Simulation summary

According to PBEsol at r2SCAN's lattice, the Zn–S complex (ZnGa–SAs) in gallium(III) arsenide (0 charge state, C_3v configuration) has an average distance between the defect S and its 3 neighbouring Ga atoms in a supercell of 64 lattice sites sampled at a single k-point of 2.442 Å.